Task: estimate the PBEsol on HSE06 geometries result for a Li-for-Al substitution next to a Ca-for-Al substitution in wurtzite AlN [P63mc, no. 186] (charge 0, spin 1/2, about C1 symmetry, nucleus: N with 4 Al at 1.86 to 1.90 Å, 2.84 Å from the atom with the most spin).
Answer: a_iso(¹⁴N) 4.94 MHz, axial part b of the ¹⁴N hyperfine interaction (A∥ = a_iso + 2b) 1.66 MHz, ¹⁴N quadrupole coupling constant e²qQ/h 0.15 MHz and site spin magnetisation (Voronoi-cell integration) 0.032 electrons

Q: What does PBEsol on HSE06 geometries give for a Si-for-B substitution next to a Be-for-B substitution in hexagonal BN (at the measured lattice, charge -1, spin 1/2, about C1 symmetry, nucleus: N with 2 B at 1.42 to 1.43 Å and 1 Si at 1.70 Å, 1.7 Å from the atom with the most spin) (remark: this charge is never the stable one)?
A: The a_iso(¹⁴N) is 19.4 MHz, the axial part b of the ¹⁴N hyperfine interaction (A∥ = a_iso + 2b) is 2.48 MHz, the ¹⁴N quadrupole coupling constant e²qQ/h is -1.07 MHz and the site spin magnetisation (Voronoi-cell integration) is 0.051 electrons.